First-principles data

## KH2PO4 (I4cm)
r2SCAN+rVV10 results
E_form: -2.0 eV atom⁻¹
experiment: KH2PO4 (I-42d): formation enthalpy -1568.3 kJ/mol (298 K)

## SiTe4Tl2Zn (I-42m)
r2SCAN results
density: 6.70 g/cm³
ΔE vs. competing phases: -7 meV/atom

## CsCl-type CsI (Pm-3m)
DD-r2SCANH with spin-orbit coupling results
DD-r²SCANH Eg(min. direct) − Eg(fundamental): 0.00 eV

## AuP2Sn2 (R-3m)
r2SCAN results
density: 7.23 g/cm³
ΔE vs. competing phases: 71 meV/atom
cohesive energy Ec: 3.37 eV atom⁻¹
Fermi-level density of states: 0.33 per eV per atom

## Cl7H9P2 (P1)
r2SCAN+D4 results
magnetization M: 0.0 μB per atom

## NaSbSr (Pnma)
PBE results
calculated VBM–CBM gap: 1.1 eV

## FeScSi (Pnma), non-spin-polarized
r2SCAN results
density: 4.93 g/cm³
cohesive energy Ec: 4.97 eV atom⁻¹
Fermi-level density of states: 1.12 per eV per atom

## B2F2HgO3 (C2)
r2SCAN+rVV10 results
E_form: -2.2 eV atom⁻¹

## BSe (R-3m)
r2SCAN+rVV10 results
density: 4.59 g/cm³
ΔE vs. competing phases: 12 meV/atom
cohesive energy Ec: 4.73 eV atom⁻¹

## lithium tetrafluoroborate (Pmn2_1)
r2SCAN0 results
calculated VBM–CBM gap: 12.9 eV

## H2Si3O5 (Ama2)
r2SCAN results
mean atomic volume: 23 Å³ per atom

## CrF6PtRb (F-43m)
r2SCAN+U results
mean atomic volume: 16 Å³ per atom

## KOsO4 (I41/a)
HSE06 results
magnetization M: 0.0 μB per atom

## nickel germanide (P6_3/mmc)
r2SCAN results
magnetization M: 0.0 μB per atom

## Br8Cl3Cu4Rb4 (P4/mmm), non-spin-polarized
r2SCAN+rVV10 results
density: 4.42 g/cm³
cohesive energy Ec: 3.06 eV atom⁻¹
Fermi-level density of states: 0.276 per eV per atom

## CsSiBO4 (Pnma)
r2SCAN0 results
E_form: -2.8 eV atom⁻¹